{"compound": "orthorhombic MoZrSi", "space_group": "Pnma", "method": "PET-OMat-S (machine-learned potential)", "formation energy [eV atom⁻¹]": -0.7}